formula, case, functional, highest zone-centre vibration of the computed cell [cm⁻¹]
MgO, sheet, DFT (PBEsol), 652.2